DFT results

PET-OMAD-S (machine-learned potential) predicts that neutral antisite vanadium on the Sc sublattice in ScV3B8 (P6/mmm) (48-atom cell, from the pure elements) has a formation energy of 0.64 eV.
LDA gives a neutral Ta vacancy in TaWCN (P-6m2) (32-atom cell, from the pure elements) (remark: doubtful: it includes the strain energy of another functional's geometry) a formation energy of 4.57 eV.
optB88-vdW predicts that a neutral native Ca interstitial (Ca_i) in Ca3Mg4La (P4/mmm) (32-atom cell, from the pure elements) (remark: doubtful: it includes the strain energy of another functional's geometry) has a formation energy of 2.16 eV.
PET-OMat-S (machine-learned potential) gives a neutral In-on-Zn antisite in AgZn4In (F-43m) (24-atom cell, from the pure elements) a formation energy of 0.59 eV.
r²SCAN+rVV10 gives neutral antisite B on the Ni sublattice (B_Ni) in Mg2Ni3B (R-3m) (24-atom cell, from the pure elements) (remark: doubtful: it includes the strain energy of another functional's geometry) a formation energy of 0.94 eV.
PET-OMAD-S (machine-learned potential) predicts that a neutral missing Nb atom (v_Nb) (next to 4 Mo and 4 Nb) in ordered NbW0.5Mo0.5 (F-43m) (32-atom cell, from the pure elements) has a formation energy of 3.15 eV.
MACE-MPA-0 (machine-learned potential) gives neutral Ar at an interstitial site (Ar_i) in RbCl2 (I4/mmm) (30-atom cell, Rb-rich) a formation energy of 0.40 eV.
HSE06 predicts that a neutral missing Zn atom (v_Zn) (site 2 of 2) in ordered Mg0.25Hg0.25Zn0.5Te (R3m) (32-atom cell, from the pure elements) (remark: doubtful: it includes the strain energy of another functional's geometry) has a formation energy of 3.12 eV.
r²SCAN gives a neutral missing Hf atom (v_Hf) (7-fold site) in Hf2BN (Cmcm) (32-atom cell, from the pure elements) a formation energy of 4.10 eV.
PET-OMat-S (machine-learned potential) predicts that a neutral Ge interstitial in BaPd6Ge4 (P-6m2) (33-atom cell, from the pure elements) has a formation energy of 2.37 eV.
r²SCAN gives a neutral missing Se atom (v_Se) in Cs5AuO2Se (P4/mmm) (36-atom cell, from the pure elements) a formation energy of 4.18 eV.
r²SCAN predicts that a neutral native La interstitial (La_i) in La2AgAl7 (P-4m2) (30-atom cell, from the pure elements) has a formation energy of 3.89 eV.
PBEsol predicts that a neutral native Hf interstitial (Hf_i) in MgHf12Al3 (P4/mmm) (32-atom cell, from the pure elements) has a formation energy of 5.20 eV.
r²SCAN gives a neutral H interstitial in SrMg2Rh2 (I4/mmm) (25-atom cell, from the pure elements) a formation energy of -0.56 eV.
PBEsol gives neutral antisite Ta on the vanadium sublattice (Ta_V) in Ta2V3W (R-3m) (24-atom cell, from the pure elements) a formation energy of 0.57 eV.
r²SCAN-L gives neutral antisite Au on the Zr sublattice (Au_Zr) in ZrAuGa (P3m1) (54-atom cell, from the pure elements) (remark: doubtful: it includes the strain energy of another functional's geometry) a formation energy of 2.21 eV.